Computed values

BiMgSbF₈ (space group Cm) / rVV10 / atomic volume: 14 Å³ per atom
Pd₅ScS (space group P4/mmm) / PBEsol / VRH shear modulus G: 56.17 GPa / aggregate Young's modulus Y (VRH): 151.5 GPa / C11: 222.7 GPa / C12: 151.2 GPa / C13: 129.0 GPa / C33: 238.4 GPa
BaPdGeSi2 (space group I4mm) / optB88-vdW / density of states within about 0.2 eV of the Fermi energy: 0.364 states/eV per atom
Cr3Si-type SnMo₃ / PET-OMAD-S (machine-learned potential) / atomic volume: 16 Å³ per atom